DFT results

Crystal; Space group; Functional; CIE 1976 lightness; Colour parameter a*; CIELAB b*; C*_ab
Y3P2Se; I4/mmm, tetragonal; r²SCAN; 59; -2; -5; 5
Ca2IrCu3Sn4; P-4m2; r²SCAN; 78; 8; 8; 11
Sc2InSn3; I41/amd, tetragonal; r²SCAN; 81; 0.00; 1; 1
Y3Cu8In; R3m; r²SCAN; 79; 1; -2; 2
Sc3Cu3Zn8; Immm, orthorhombic; r²SCAN; 81; 2; 10; 10
Mg3AuBi; P21/m; r²SCAN; 81; -1; -4; 4
La2Y2Pt3; I213, cubic; r²SCAN; 81; -4; 32; 33
Ba2Pt6InAl; R-3m; r²SCAN; 77; 1; -1; 1